We ran r2SCAN on HfCoIr (Imma) and found that its hafnium 5d density of states at the Fermi energy per eV per hafnium atom is 0.45, its cobalt 3d density of states at the Fermi energy per eV per cobalt atom is 0.49 and its iridium 5d density of states at the Fermi energy per eV per iridium atom is 0.24.
We ran r2SCAN on cubic Sc3SiN (Pm-3m, no. 221) and found that its mean atoms-in-molecules (AIM) charge on Sc is 1.48 e, its mean atoms-in-molecules (AIM) charge on Si is -2.38 e and its mean atoms-in-molecules (AIM) charge on N is -2.06 e.
When hexagonal intermetallic Ag3In5 (P6_3/mcm, no. 193) is calculated with r2SCAN, the average Bader volume per Ag atom is 21.4 Å3 and the average Bader volume per In atom is 23.3 Å3.
We ran r2SCAN on orthorhombic Nb3Mn4B7 (niobium manganese boride) (Cmcm, no. 63) and found that its Fermi-level density of states is 0.37 per eV per atom.
We ran r2SCAN on orthorhombic intermetallic Nb12AuSn3 (Pmmm, no. 47) and found that its volume is 18.4 Å3/atom.
When monoclinic Sr2CeHfAs4 (strontium cerium hafnium arsenide) (P2/m, no. 10) is calculated with r²SCAN+rVV10, the occupation n_4p per As atom is 4.1 and the barycentre of the filled part of the As 4p band referenced to the valence band edge E_v is -1.83 eV.
We ran r²SCAN+rVV10 on Rb6CaBr8 (R-3) and found that its volume is 37.3 Å3/atom.
When monoclinic Cs2Cd2Po2S (C2/m, no. 12) is calculated with r²SCAN+rVV10, the occupation n_3p per S atom is 5.4 and the barycentre of the filled part of the S 3p band referenced to the valence band edge E_v is -1.32 eV.
We ran r2SCAN on ScHfNi (Pnma) and found that its ħω_p (intraband, unscreened) is 2.36 eV, its lowest unscreened intraband plasma energy over electric-field directions is 2.09 eV, its ħω of the lowest plasmon is 14.79 eV, its fraction of incident sunlight absorbed by an opaque specimen is 49 %, its daylight transmission at 10 nm thickness is 28 % and its width of the energy range where the principal components of Re ε differ in sign is 0.00 eV.
We ran r²SCAN+rVV10 on tetragonal Ac4ThP5 (actinium thorium phosphide) (I4/m, no. 87) and found that its actinium 6d density of states at the Fermi energy per eV per actinium atom is 0.33, its actinium 5f density of states at the Fermi energy per eV per actinium atom is 0.041, its thorium 6d density of states at the Fermi energy per eV per thorium atom is 0.31, its thorium 5f density of states at the Fermi energy per eV per thorium atom is 0.12 and its phosphorus 3p density of states at the Fermi energy per eV per phosphorus atom is 0.053.
When hexagonal intermetallic LaNiPdAl (P6_3mc, no. 186) is calculated with r2SCAN, the average interband dielectric loss factor ε″ over the 800–2500 nm band is 29.
We ran r2SCAN on orthorhombic intermetallic PtCuAu (Cmcm, no. 63) and found that its unscreened plasma frequency is 6.37 eV, its √⟨v_F²⟩ is 7.39 ×10⁵ m/s, its ρλ is 9.59 ×10⁻¹⁶ Ω m², its lowest plasma frequency ω_p is 6.12 eV, its maximum plasma energy ħω_p is 6.67 eV and its resistivity × MFP along the best axis is 8.71 ×10⁻¹⁶ Ω m².
When monoclinic intermetallic Mg4In5Sn2 (P2/m, no. 10) is calculated with r2SCAN, the minimum In–Sn interatomic distance is 3.03 angstrom, the NN In–In separation is 3.04 angstrom and the minimum Mg–In interatomic distance is 3.06 angstrom.
We ran r2SCAN on tetragonal Ca2Rh4ZnGe3 (calcium rhodium zinc germanide) (P-4m2, no. 115) and found that its volume is 17.7 Å3/atom.
When monoclinic intermetallic Mg3Ag4Al2 (C2/m, no. 12) is calculated with r2SCAN, the ρλ along the worst axis is 18.1 ×10⁻¹⁶ Ω m².
When rhombohedral intermetallic Mg12InGa6 (R-3, no. 148) is calculated with r2SCAN, the V_zz at the Ga nucleus is 3.06 ×10²¹ V/m², the asymmetry parameter of the electric field gradient at Ga is 0.74, the size of the Ga NMR quadrupolar coupling C_Q is 12.6 MHz and the maximum gallium nuclear quadrupole resonance (NQR) frequency is 6.88 MHz.